Simulation summary

1. Na3Fe6O10 (space group Cm): r2SCAN+U density 4.44 g/cm³, energy above competing phases 77 meV/atom, states at Fermi level 0.24 per eV per atom
2. Cd4Ag2PtPd (space group P4mm): r2SCAN+rVV10 density 11.46 g/cm³, cohesive energy 3.03 eV/atom, states at Fermi level 0.277 per eV per atom